formula & space group & system & theory & result \\
\hline
Pd$_2$Se$_3$S & P-3m1 & - & HSE03 & density of states within about 0.4 eV of the Fermi level 0.294 states/eV per atom \\
MoVNb$_2$ & F-43m & neutral molybdenum-on-niobium antisite defect (next to 4 Mo and 4 Nb), 32-atom cell & vdW-DF-C09 & density of states within about 0.4 eV of the Fermi level 1.183 states/eV per atom \\
Al$_5$RhW$_2$ & P4/mmm & neutral aluminum vacancy (next to 8 Al and 4 W), 32-atom cell & SCAN & density of states within about 0.4 eV of the Fermi level 0.647 states/eV per atom \\
BiY$_3$Te$_2$ & C2/m & - & BEEF-vdW & density of states within about 0.4 eV of the Fermi level 0.528 states/eV per atom \\
Ag$_6$Rh$_2$ScMg$_7$ & I4mm & - & DFT (LDA) & density of states within about 0.4 eV of the Fermi level 0.322 states/eV per atom; energy of mixing from Sc4RhAg3 and Mg4RhAg3 in the P4/mmm structure -30.30 meV/atom \\
Ga4N2PAs & Cm & neutral As interstitial, 32-atom cell & r2SCAN+SOC & density of states within about 0.4 eV of the Fermi level 0.154 states/eV per atom \\
Eu$_2$SO$_6$ & C2/c & - & MS1 & density of states within about 0.4 eV of the Fermi level 0.597 states/eV per atom; spin polarisation near the Fermi level 100 %; largest spin moment on one atom 5.994 μB \\
Ru$_6$Ti$_2$C & Fm-3m & - & TPSS & density of states within about 0.4 eV of the Fermi level 0.976 states/eV per atom \\
Zn$_6$IrCa$_2$ & P-3m1 & - & LDA+SOC & density of states within about 0.4 eV of the Fermi level 0.372 states/eV per atom \\
Mg$_9$Si$_5$ & P6$_3$/m & antimony replacing magnesium (11-fold site), 1 in 18 & DFT-r2SCAN & density of states within about 0.4 eV of the Fermi level 0.131 states/eV per atom \\
W$_3$Si$_5$C$_8$ & Cm & neutral silicon-on-carbon antisite defect (site 4 of 8), 32-atom cell & DFT-HSE06 & density of states within about 0.4 eV of the Fermi level 0.132 states/eV per atom \\
A15 AuNb$_3$ & - & bismuth replacing niobium, 1 in 24 & DFT-PBEsol & density of states within about 0.4 eV of the Fermi level 1.064 states/eV per atom \\
BaIrO5 & P-1 & - & DFT-PBEsol & density of states within about 0.4 eV of the Fermi level 0.573 states/eV per atom \\
Ta2VFe3 & R-3m & neutral Ta-on-V antisite, 24-atom cell & DFT-PBEsol & density of states within about 0.4 eV of the Fermi level 1.199 states/eV per atom; spin polarisation near the Fermi level -11.04 %; net spin moment of the cell 7.973 μB; largest spin moment on one atom 0.748 μB \\
Al$_3$Cu$_2$Ni$_2$ & R3m & palladium replacing nickel (site 2 of 2), 25% Pd & DFT-r2SCAN & density of states within about 0.4 eV of the Fermi level 0.468 states/eV per atom \\
Al$_6$CuRu$_3$ & C2 & manganese replacing copper, 1 in 4 & DFT-PBEsol & density of states within about 0.4 eV of the Fermi level 0.375 states/eV per atom \\